Simulation summary

When KAuH2 (space group Pnma, orthorhombic) is calculated with r²SCAN + SOC, the magnitude of the valence-band spin splitting is 0.00 meV, the k-linear spin-splitting coefficient of the valence band is 0.00 eV Å, the conduction-band spin splitting is 0.00 meV and the conduction band spin splitting parameter α_c is 0.00 eV Å.